DFT results

1. ZnAlSbTe [R3m]: HSE06 volume 29.2 Å³/atom
2. HgZnSSe [R3m]: PBEsol volume 23.9 Å³/atom
3. ZnGaAsS [R3m], biaxially strained by +0.75% in the (0001) plane: PBEsol volume 21.3 Å³/atom
4. CsMgAgSe2 [Cmme]: PBEsol volume 29.1 Å³/atom